First-principles data

formula & space group & method & bandwidth of hyperbolic dispersion [eV] & average imaginary part of the interband relative permittivity (800–2500 nm) \\
\hline
Y3Ni2Si2 & Immm & DFT (r2SCAN) & 0.00 & 36 \\
AgPd3Ca2As4 & P-4m2 & DFT (r2SCAN) & 0.00 & 39 \\
In3Ga3Sn & R-3 & DFT (r2SCAN) & 0.00 & 106 \\
BiAgMg2 & P4/mmm & DFT (r2SCAN) & 0.00 & 49 \\
Al2AgFe & P4/mmm & DFT (r2SCAN) & 0.00 & 18 \\
Zr2TiNi & P4mm & DFT (r2SCAN) & 0.00 & 60 \\
Nb3Mo2Rh & Cmmm & DFT (r2SCAN) & 0.00 & 66 \\
Sn5Ga2Au4 & C2/m & DFT (r2SCAN) & 0.00 & 73 \\
Ag10YCa & Pmmm & DFT (r2SCAN) & 0.00 & 31 \\
AlAgCa2 & P4/mmm & DFT (r2SCAN) & 0.00 & 25 \\
Ga4Pd3ScLa2 & P-4m2 & DFT (r2SCAN) & 0.00 & 41 \\
InCu2Sr2 & Cmmm & DFT (r2SCAN) & 0.00 & 24 \\
Ni6La5 & Cmmm & DFT (r2SCAN) & 0.00 & 35 \\
Zn4ScLa & P6/mmm & DFT (r2SCAN) & 0.00 & 31 \\
Pt3La2Ca2 & R-3m & DFT (r2SCAN) & 0.00 & 26 \\
Cu2Ni7Y3 & R-3m & DFT (r2SCAN) & 0.00 & 56 \\